Calculated properties

Q: What does rev-vdW-DF2//r2SCAN+rVV10 give for the reaction [C4H10O3Si]H* + RuO4 → [C4H10O3Si]RuO3(OH)* at a full inhibitor layer of butyltrihydroxysilane (bound by Si(nBu)(OH)3 → SiC4H11O3* + H*; 2.8 per nm²), less one molecule per cell, on methyl-functionalized amorphous SiO<sub>2</sub> (model of SiOCH) with 2.8 Si-CH<sub>3</sub>/nm² and 1.4 OH/nm² (simulation cell cross-section 1.45 nm²) (remark: not checked against measurements; an unconfirmed saddle; one patch of a glass that a learned potential made; the slab may have a lower form)?
A: The E<sub>TS</sub> relative to the separated reactants is 0.71 eV and the activation energy from the adsorbed state is 1.34 eV.

Task: estimate the optB88-vdW//r2SCAN+rVV10 result for the reaction AlMe2(OiPr) → AlMe(OiPr)* + Me* (AlMe2(OiPr) = isopropoxodimethylaluminium) at a full inhibitor layer of butanethiol (bound by BuSH → C4H9* + S* + ½ H2; 2.7 per nm²) on W (110), bare (simulation cell cross-section 1.48 nm²) (remark: not checked against measurements; from a constrained structure, not a true saddle; the inhibitors move aside, over an unknown barrier; the top may be a constrained point on the way into the layer).
Answer: E<sub>TS</sub> relative to the separated reactants -0.39 eV and TS energy on the inhibited surface relative to that on the uninhibited surface, each at its best site 2.15 eV

Q: What does optB88-vdW//r2SCAN+rVV10 give for the reaction [C6H4N3]* + Ru(EtCp)2 → EtCp* + [C6H4N3]Ru(EtCp) (Ru(EtCp)2 = bis(ethylcyclopentadienyl)ruthenium) at a full inhibitor layer of benzotriazole (bound by benzotriazole + NH2* → C6H4N3* + NH3; 3.4 per nm²) on a-Si<sub>3</sub>N<sub>4</sub> with 4.3 NH<sub>2</sub>/nm² and 4.3 NH/nm² (simulation cell cross-section 1.16 nm²) (remark: not checked against measurements; from a constrained structure, not a true saddle; its edge-sharing tetrahedra may be unusually reactive; one patch of a glass that a learned potential made; the slab has a lower form)?
A: The E<sub>TS</sub> relative to the separated reactants is 7.45 eV and the activation energy from the adsorbed state is 8.38 eV.

Q: What does HSE06-D3(BJ)//r2SCAN+rVV10 give for the reaction MoCl5 → MoCl4* + Cl* at a full inhibitor layer of pivalic acid (bound by tBuCOOH + OH* → C5H9O2* + H2O; 3.6 per nm²) on amorphous Al<sub>2</sub>O<sub>3</sub> with 7.2×10¹⁴ OH/cm² (simulation cell cross-section 1.11 nm²) (remark: not checked against measurements; from a constrained structure, not a true saddle; one patch of a glass that a learned potential made; the slab has a lower form)?
A: The E<sub>TS</sub> relative to the separated reactants is 3.05 eV, the activation energy from the adsorbed state is 3.56 eV and the TS energy on the inhibited surface relative to that on the uninhibited surface, each at its best site is 5.01 eV.

Task: estimate the rev-vdW-DF2//r2SCAN+rVV10 result for the reaction O-[C5H13O2Si]* + Hf(NMe2)4 → O-Hf(NMe2)3* + [C5H13O2Si]NMe2* (Hf(NMe2)4 = tetrakis(dimethylamido)hafnium) at a full inhibitor layer of trimethoxy(propyl)silane (bound by Si(nPr)(OMe)3 + H* → SiC5H13O2* + CH4O; 2.5 per nm²) on amorphous HfO2 with 6.7 OH per nm² (1.19 nm² cell) (remark: not checked against measurements; from a constrained structure, not a true saddle; one patch of a glass that a learned potential made).
Answer: E<sub>TS</sub> relative to the separated reactants 2.90 eV and activation energy from the adsorbed state 3.48 eV

Q: What does rev-vdW-DF2//r2SCAN+rVV10 give for the reaction HfCpCl3 → C5H4Cl3Hf* + H* (by C-H scission; HfCpCl3 = trichloro(cyclopentadienyl)hafnium) at a full inhibitor layer of acetic acid (bound by AcOH → C2H3O2* + ½ H2; 7.6 per nm²), less one molecule per cell, on Ru (0001), bare (simulation cell cross-section 1.57 nm²) (remark: not checked against measurements)?
A: The E<sub>TS</sub> relative to the separated reactants is 1.39 eV, the activation energy from the adsorbed state is 1.73 eV, the TS energy on the inhibited surface relative to that on the uninhibited surface, each at its best site is 3.37 eV and the final-state energy with products adsorbed, relative to reactants at infinite separation is 1.16 eV.

Q: What does optB88-vdW//r2SCAN+rVV10 give for the reaction MoCl5 → MoCl4* + Cl* at a full inhibitor layer of pyrrole (bound by pyrrole → C4H4N* + ½ H2; 3.9 per nm²), less one molecule per cell, on clean TiN(100) (simulation cell cross-section 1.78 nm²) (remark: not checked against measurements; from a constrained structure, not a true saddle; the inhibitors move aside, over an unknown barrier)?
A: The E<sub>TS</sub> relative to the separated reactants is -2.67 eV and the TS energy on the inhibited surface relative to that on the uninhibited surface, each at its best site is 2.40 eV.